PET-MAD-S 1.6 (machine-learned potential) gives Cd substituting for Mg in MgAuBiTe3 (space group P21/m) (1 in 4) a substitution energy of 0.96 eV.
PET-OMat-S (machine-learned potential) gives Ge-site Ga (6-fold site) in U3Cu4Ge4 (space group C2/m, No. 12) (1 in 12) a substitution energy of 0.15 eV.
GGA-PBEsol gives Cd-site Hg (site 2 of 3) in ordered Mg0.125Cd0.875S (space group P3m1, No. 156) (1 in 14) a substitution energy of 0.92 eV.
GGA-PBEsol predicts that Ti-site Lu in L12 TiPt3 (1 in 8) has a substitution energy of -0.97 eV.
GGA-PBEsol predicts that Cu-site Ni in Sr3Cu2Ga7 (space group C2/m, No. 12) (1 in 6) has a substitution energy of -0.25 eV.
GGA-PBEsol gives Ge-site Pb (site 2 of 3) in LaYRh2Ge4 (space group C2/m, No. 12) (1 in 16) a substitution energy of 1.24 eV.
GGA-PBEsol predicts that Nb-site Ta in NaBaHfNbO6 (space group F-43m, No. 216) (1 in 4) (remark: doubtful) has a substitution energy of -0.62 eV.
PET-OMAD-S (machine-learned potential) gives Zr-site Ti in zirconium monotelluride (space group P-6m2, No. 187) (1 in 18) a substitution energy of 0.62 eV.
vdW-DF2 predicts that F-site Cl in MgTl2MnF6 (space group Fm-3m, No. 225) (1 in 18) (remark: doubtful: it includes the strain energy of another functional's geometry) has a substitution energy of 2.67 eV.
r2SCAN+SOC gives Si-site Bi in La4SiAs2Se (space group P2/m, No. 10) (1 in 4) (remark: doubtful: it includes the strain energy of another functional's geometry) a substitution energy of -1.15 eV.
GGA-PBEsol gives Te-site Sb (4-fold site) in K6InTe4Cl (space group P6_3mc, No. 186) (1 in 8) a substitution energy of 2.11 eV.
LDA predicts that Br-site S (3-fold site) in NaIBr3 (space group P-1, No. 2) (1 in 18) (remark: doubtful: it includes the strain energy of another functional's geometry) has a substitution energy of 1.63 eV.
HSE predicts that W-site Sr in monoclinic magnesium wolframate (1 in 8) (remark: doubtful: two programs disagree under PBEsol) has a substitution energy of 8.78 eV.
r2SCAN+SOC predicts that Se-site Cl in ordered ScSe0.2S0.8 (space group R-3m, No. 166) (1 in 4) (remark: doubtful: it includes the strain energy of another functional's geometry) has a substitution energy of 0.77 eV.
MACE-MPA-0 (machine-learned potential) predicts that Zn substituting for Pd in ZrPdAs (space group P63/mmc) (1 in 12) has a substitution energy of 1.05 eV.
r²SCAN predicts that Bi substituting for Sb in VSbO5 (space group C2/c) (1 in 4) (remark: doubtful) has a substitution energy of 2.58 eV.
GGA-PBEsol gives Au-site Sb in Nb3Au2 (space group I4/mmm, No. 139) (1 in 10) a substitution energy of 0.50 eV.
SOGGA gives Pb substituting for Mo in TiMo2AlC2 (space group P63/mmc) (1 in 16) (remark: doubtful: it includes the strain energy of another functional's geometry) a substitution energy of 5.38 eV.
r2SCAN+D3(BJ)-ATM+SOC gives Sc-site Nb in ScAg2Sb (space group P4/mmm, No. 123) (1 in 8) a substitution energy of 2.16 eV.
r2SCAN+rVV10 gives Mg-site Mn in MgTaPd6 (space group P4/mmm, No. 123) (1 in 4) a substitution energy of 0.44 eV.
r²SCAN gives Sr-site Ru in tetragonal strontium titanium trioxide (space group I4/mcm, No. 140) (1 in 8) a substitution energy of 8.77 eV.
GGA-PBEsol predicts that P-site As in UPTe (space group I4/mmm, No. 139) (1 in 10) has a substitution energy of 0.35 eV.
HSE gives Ni-site Ti in L12 trinickel silicide (1 in 24) a substitution energy of -0.29 eV.
r²SCAN predicts that Sb substituting for In (site 1 of 2) in In3Te4 (space group R-3m) (1 in 12) (remark: doubtful: it includes the strain energy of another functional's geometry) has a substitution energy of 0.91 eV.
MS0 predicts that Re substituting for W (site 5 of 5) in W5MoIr5Cu (space group Pm) (1 in 10) (remark: doubtful: it includes the strain energy of another functional's geometry) has a substitution energy of -0.06 eV.
MS-PBEl predicts that Pd-site Au in Ta3Pd (space group Pm-3n, No. 223) (1 in 8) (remark: doubtful: it includes the strain energy of another functional's geometry) has a substitution energy of 0.36 eV.
WC gives Si-site Ge (site 5 of 5) in Ti3Si5C8 (space group Cm, No. 8) (1 in 10) (remark: doubtful: it includes the strain energy of another functional's geometry) a substitution energy of 1.34 eV.
mBEEF predicts that Mg-site Li in MgPt2Ga (space group I4/mmm, No. 139) (1 in 8) (remark: doubtful: it includes the strain energy of another functional's geometry) has a substitution energy of -0.13 eV.
HSE predicts that Al-site Ti (site 2 of 2) in D022 vanadium trialuminide (space group I4/mmm, No. 139) (1 in 27) has a substitution energy of 0.66 eV.
r²SCAN gives Ca-site Bi in rock-salt burnt lime (1 in 16) a substitution energy of 7.07 eV.
PET-MAD-S 1.6 (machine-learned potential) gives Ti-site Re in Ti3Se4 (space group P6_3/m, No. 176) (1 in 12) a substitution energy of 3.33 eV.
mBEEF predicts that Al-site Pb (5-fold site) in andalusite (Al2SiO5) (1 in 8) (remark: doubtful: it includes the strain energy of another functional's geometry) has a substitution energy of 8.51 eV.